1. single Ni adatom on 1.5% biaxially tensile-strained Cu(100): RPBE (remark: not checked against measurements) ΔE_hop, easy direction 0.774 eV, surface exchange barrier 0.517 eV
2. Al adatom on Rh(110): GGA-PBEsol (remark: the same calculation in r2SCAN+rVV10 missed its lab check on barriers) ΔE_hop, easy direction 0.288 eV, Ea for hopping along the second-fastest diffusion direction 1.494 eV, surface exchange barrier 0.714 eV